Calculated properties

r2SCAN run on RuRh₂Al₄ (space group #65) finished: bulk resistivity at room temperature = 16 μΩ cm
r2SCAN run on ScLiS2 (space group R-3m) finished: lowest zone-center optical phonon frequency (negative if imaginary) = -137.3 cm^-1, direction-averaged optical dielectric constant = 4.829, direction-averaged n(0) = 2.197, refractive index difference ne − no = -0.462
PET-OMat-S+D3(BJ) (machine-learned potential) run on ZrSnSSe₃ (space group #8) (remark: without LO-TO splitting) finished: top zone-centre optical mode = 300 cm^-1
r2SCAN run on MgZnSn2O6 (space group Imm2) finished: calculated bandgap energy = 1.4 eV
r2SCAN run on Ag₃Co (space group #139) (remark: not the ground state) finished: volumetric mass density = 9.931 g/cc, mean NN distance = 2.799 angstrom, lattice constant a = 3.958 angstrom, cell parameter along the c axis = 8.166 angstrom, mean bond length between the Co site and its 12 nearest neighbours = 2.828 angstrom
r2SCAN-L run on Ca₂Ga₄SO₇ (space group #160) finished: V/N = 13 Å³/atom
SG4 run on delafossite AgAlO₂ (space group #166), sheared by +4.5% between the [0001] and [11-20] axes finished: E(ε) − E(0) = 1.199 meV atom⁻¹, τ = 0.779 GPa
r2SCAN run on Cd₃HgSTe₃ (space group #156) finished: lattice constant a = 4.524 angstrom, cell parameter along the c axis = 14.77 angstrom, volumetric mass density = 6.042 g/cc, mean NN distance = 2.728 angstrom
r2SCAN run on MgY₃Ga₂ (space group #123) finished: V/N = 24 Å³/atom
r2SCAN run on Tl₂In₂Br₅Cl (space group #1) (remark: doubtful) finished: hole effective mass mh* harmonically averaged over directions = 1.013 m0
PBEsol run on In4AlPSb4 (space group R3m) (remark: without LO-TO splitting) finished: top zone-centre optical mode = 314 cm^-1
r2SCAN-L run on MgAuAs (space group #186) finished: E_f = -0.3 eV atom⁻¹
HSE03 run on Pd₂AuAl (space group #123) finished: calculated bandgap energy = 0.0 eV
EAM (force field) run on hcp Ru, -1.5% axial strain in the [11-20] direction finished: lowest zone-center optical phonon frequency (negative if imaginary) = 145.2 cm^-1
PBEsol run on rock salt BaSe (space group #225) finished: direction-averaged optical dielectric constant = 5.492, direction-averaged n(0) = 2.344, refractive index difference ne − no = 0.000 [experiment: electronic permittivity 4.97 (rock-salt), refractive index 2.289 (at 560 nm)]
HSE06 run on Pb₂Sn₂Se₂STe (space group #47) finished: V/N = 29 Å³/atom